{"formula": "V_O with added N near the a-Al₂O₃/a-InGaZn₄O₇ interface", "case": "z = 5.2 Å into amorphous Al₂O₃, with z = 0 at interface 1", "xc": "DFT (r2SCAN)", "remark": "one site in one model; not checked against measurements", "E_bind of N (isolated-atom reference, positive = stable against loss of the atom), same charge 0 with and without the atom [eV]": 6.66}